1. In3GaSe3S in P3m1, -4.5% biaxial strain in the (0001) plane, other dimensions held: PBE+D3(BJ) E(ε) − E(0) 38.27 meV atom⁻¹, mean biaxial stress (tension positive) -5.244 GPa
2. MoSeTe, 2D sheet, under an in-plane biaxial strain of -1.2%: DFT-PBEsol E(ε) − E(0) 4.094 meV atom⁻¹, mean in-plane 2D stress (positive = tensile) -1.603 N/m
3. Ti$_3$IrSi$_4$ in Pm, +1% equibiaxial strain in (001), other strain components zero: MACE-MPA-0 (machine-learned potential) E(ε) − E(0) 2.953 meV atom⁻¹, mean biaxial stress (tension positive) 3.184 GPa
4. Ta2TiVC4 in C2/m, +2.4% uniaxial strain along [010]: PET-OMAD-S (machine-learned potential) E(ε) − E(0) 6.498 meV atom⁻¹, uniaxial tensile stress (negative in compression) 8.801 GPa